DD-r2SCANH predicts that an As_N center in PNO (space group Cc, monoclinic) (25% As) has a calculated largest spacing between adjacent energy levels near the Fermi level of 5.481 eV and a calculated energy gap between occupied and unoccupied states of 5.481 eV.